Calculated properties

PBEsol+SOC gives RuAgF6 in R-3 a net moment of 0.4 μB/atom. HSE06+D3 gives C6H6AlIO2 in P-1 (at 0.5 GPa) (remark: doubtful) a mean electron mass of 3.52 m_e. DFT (LDA) gives HgSnSe in P3m1 (remark: without LO-TO splitting) a top optical phonon of 139 cm-1. BLYP predicts that PtGe<sub>3</sub>Ni<sub>2</sub>Si<sub>3</sub> in Amm2 has a density of states within about 0.2 eV of the Fermi level of 0.394 states/eV per atom. rev-vdW-DF2 predicts that MoIr<sub>5</sub>Si<sub>4</sub> in P4/mmm (remark: doubtful: it includes the strain energy of another functional's geometry) has an energy of formation of -0.3 eV/atom. MACE-MPA-0 (machine-learned potential) gives SrPtGa6 in P4/mmm a volume of 20 Å³/atom. DFT (PBEsol) gives Lu2NiGa in P4/mmm a density of states within about 0.2 eV of the Fermi level of 0.528 states/eV per atom and a mean Fermi velocity of 4.538 10⁵ m/s. hybrid DFT (HSE06) gives FePO<sub>4</sub> in I4<sub>1</sub>/a (at a pressure of 6 GPa) a calculated band gap of 3.3 eV.